Calculated properties

Ta6Nb2CN3 (P2/m), neutral Ta vacancy (site 3 of 3), 24-atom cell, from the pure elements by HSE (remark: doubtful: it includes the strain energy of another functional's geometry) → formation energy 2.86 eV
tetragonal FeIr4Al3 (P4/mmm, No. 123), neutral V_Ir, 32-atom supercell by OFR2 → density of states within about 0.4 eV of the Fermi energy 0.419 states/eV per atom, spin polarization near EF -35.64 %, net spin magnetisation per cell 16.88 μB, maximum local spin moment 3.245 μB
Al5P3Sb2 (Imm2), neutral Al-on-P antisite (site 2 of 2), 50-atom cell by mBEEF (remark: doubtful: the moment doesn't fit the electron count, so bands are partly filled on this k-mesh) → net spin magnetisation per cell 1.246 μB, maximum local spin moment 0.092 μB
tetragonal Cs2ReFBr5 (I4mm, No. 107), neutral V_Br (site 1 of 2), 36-atom supercell by HSE12 (remark: not the ground state) → calculated HOMO-LUMO gap 2.011 eV, net spin magnetisation per cell 13 μB, maximum local spin moment 3.470 μB
Al9NiPt5 (R3) by r²SCAN → density of states within about 0.4 eV of the Fermi energy 0.194 states/eV per atom, Al3Ni2–Al3Pt2 mixing energy (P-3m1 endmembers as reference) 10.28 meV/atom
monoclinic Ni2AlSi2Ge (P21, No. 4) by r²SCAN → average distance from Ge to its 4 nearest neighbors 2.458 Å, average distance from Si to its 4 nearest neighbors 2.393 Å
monoclinic GaAl3As2P2 (Pm, No. 6) by PET-OMAD-S+D3(BJ) (machine-learned potential) → isotropic shear modulus μ (Hill approximation) 39.14 GPa, Hill-averaged Young's modulus 100.7 GPa, polycrystalline Poisson's ratio ν (Hill average) 0.287, hardness (Vickers, empirical estimate) 5.910 GPa, polycrystalline longitudinal elastic wave velocity vl 6.038 km s⁻¹, speed of sound (shear waves, polycrystal) 3.303 km s⁻¹
cubic TiRhCuAl (F-43m, No. 216), neutral Al_Ti, 32-atom supercell by r²SCAN → density of states within about 0.4 eV of the Fermi energy 0.600 states/eV per atom
tetragonal NpOSe(100) slab (P4/nmm, No. 129), 9.5 Å thick film by GGA-PBEsol → magnetic moment 1.00 μB/atom
tetragonal LaIrSbO (P4/nmm, No. 129) by r²SCAN → enthalpy of formation -1.92 eV atom⁻¹
Ag7AuSn (Imm2) by HSE → density of states within about 0.4 eV of the Fermi energy 0.228 states/eV per atom, Au8Sn–Ag8Sn mixing energy (I4/mmm endmembers as reference) -18.65 meV/atom
monoclinic Hf4TiCrC4 (C2/m, No. 12) by HISS → density of states within about 0.4 eV of the Fermi energy 0.363 states/eV per atom